First-principles data

1. cubic SrVO3 [Pm-3m], +6.75% shear strain between [110] and [001]: DFT (PBEsol) DOS near E$_F$ (about ±0.2 eV) 0.323 states/eV per atom
2. monoclinic NiRh$_7$Pd$_2$ [No. 5], +1.6% biaxial strain in the (001) plane: HISS DOS near E$_F$ (about ±0.2 eV) 0.391 states/eV per atom, spin polarization ratio near the Fermi energy -64.03 %, largest on-site spin moment 1.603 μB
3. Pd5Cu [P4/mmm]: DFT (r2SCAN) DOS near E$_F$ (about ±0.2 eV) 1.704 states/eV per atom, G$_{Hill}$ 45.54 GPa, E$_{VRH}$ 126.2 GPa, C$_{11}$ 263.3 GPa, C$_{12}$ 121.0 GPa, C$_{13}$ 169.2 GPa
4. tetragonal Nb$_8$Ru [No. 139], -1% uniaxial strain along [100]: SG4 DOS near E$_F$ (about ±0.2 eV) 0.979 states/eV per atom
5. cubic Ag [No. 225], -0.75% biaxial strain in the (110) plane: WC DOS near E$_F$ (about ±0.2 eV) 0.268 states/eV per atom, ⟨v$_F$⟩ 14.06 10⁵ m/s
6. cubic Ca$_8$Pd [No. 225]: hybrid DFT (HSE06) (remark: doubtful) DOS near E$_F$ (about ±0.2 eV) 0.719 states/eV per atom, Voigt-Reuss-Hill Poisson ratio ν$_{VRH}$ 0.268, longitudinal sound velocity v$_l$ (polycrystalline) 4.112 km/s, polycrystalline transverse sound velocity 2.314 km/s, elastic-constant Debye temperature T$_D$ 223.2 K
7. tetragonal La$_5$Ag$_4$Cd [No. 123]: hybrid DFT (HSE06) DOS near E$_F$ (about ±0.2 eV) 0.598 states/eV per atom
8. rhombohedral V$_2$O$_3$, +3.38% shear strain between [0001] and [11-20]: DFT (PBEsol) DOS near E$_F$ (about ±0.2 eV) 0.326 states/eV per atom, spin polarization ratio near the Fermi energy 23.44 %, largest on-site spin moment 1.016 μB; vs experiment: unstrained V2O3 (R-3c): ordered moment 1.2 μB (for V)
9. rhombohedral Co$_4$NiCu$_3$ [No. 166]: DFT (PBEsol) DOS near E$_F$ (about ±0.2 eV) 1.067 states/eV per atom, spin polarization ratio near the Fermi energy -71.79 %, largest on-site spin moment 1.607 μB
10. tetragonal Pt$_2$Al [No. 139]: DFT (LDA) DOS near E$_F$ (about ±0.2 eV) 0.350 states/eV per atom, ⟨v$_F$⟩ 8.788 10⁵ m/s
11. tetragonal CoNi$_2$Cu$_2$Al$_5$ [No. 99]: DFT (LDA) DOS near E$_F$ (about ±0.2 eV) 0.386 states/eV per atom, spin polarization ratio near the Fermi energy -3.25 %, largest on-site spin moment 0.357 μB
12. tetragonal Lu$_2$GeO$_2$ [No. 139]: DFT (PBEsol) DOS near E$_F$ (about ±0.2 eV) 0.372 states/eV per atom
13. Pd5Zn4Al [P4/mmm]: HSE12+SOC DOS near E$_F$ (about ±0.2 eV) 0.233 states/eV per atom
14. NbV4Rh5 [P4/mmm], -1.2% uniaxial strain along [100]: DFT (PBEsol) DOS near E$_F$ (about ±0.2 eV) 1.051 states/eV per atom, E$_{strain}$ 2.336 meV/atom, σ$_{uniaxial}$ (tensile > 0) -4.538 GPa
15. hexagonal MoP [No. 194], +2% biaxial strain in the (0001) plane, other dimensions held: TPSS DOS near E$_F$ (about ±0.2 eV) 0.443 states/eV per atom, ⟨v$_F$⟩ 5.667 10⁵ m/s
16. monoclinic WMo$_3$ [No. 10], -0.75% uniaxial strain along [001]: DFT (PBEsol) DOS near E$_F$ (about ±0.2 eV) 0.587 states/eV per atom, ⟨v$_F$⟩ 7.135 10⁵ m/s, E$_{strain}$ 1.049 meV/atom, σ$_{uniaxial}$ (tensile > 0) -2.751 GPa
17. Ir4AgCu [Amm2], +2.4% uniaxial strain along [010], other dimensions held: DFT (r2SCAN) DOS near E$_F$ (about ±0.2 eV) 1.177 states/eV per atom, E$_{strain}$ 7.977 meV/atom, σ$_{uniaxial}$ (tensile > 0) 6.463 GPa
18. trigonal Ti$_3$MoAl$_2$ [No. 164]: hybrid DFT (HSE06) (remark: doubtful: the average over energy may be far from the value at the Fermi level itself, and can even change the other way) DOS near E$_F$ (about ±0.2 eV) 0.211 states/eV per atom
19. tetragonal BaSrPt [No. 129]: BLYP DOS near E$_F$ (about ±0.2 eV) 0.486 states/eV per atom
20. monoclinic TaNbN$_2$ [No. 8]: revTPSS DOS near E$_F$ (about ±0.2 eV) 0.261 states/eV per atom
21. trigonal HfCo$_2$NiSi$_5$ [No. 156], +1.6% uniaxial strain along [0001]: hybrid DFT (HSE06) DOS near E$_F$ (about ±0.2 eV) 0.258 states/eV per atom
22. AlGa4NAs4 [R3m]: DFT (LDA) DOS near E$_F$ (about ±0.2 eV) 0.043 states/eV per atom
23. orthorhombic Fe$_3$Ni [No. 71], at 4 GPa: DFT (PBEsol) DOS near E$_F$ (about ±0.2 eV) 1.126 states/eV per atom, ⟨v$_F$⟩ 2.516 10⁵ m/s, spin polarization ratio near the Fermi energy -39.97 %, largest on-site spin moment 2.514 μB
24. trigonal RhCu$_3$Al$_6$ [No. 156]: HSEsol DOS near E$_F$ (about ±0.2 eV) 0.141 states/eV per atom